Simulation summary

Task: estimate the HSEsol result for Ga3In3Sb5As in Pm, #6.
Answer: calculated min. direct gap 0.320 eV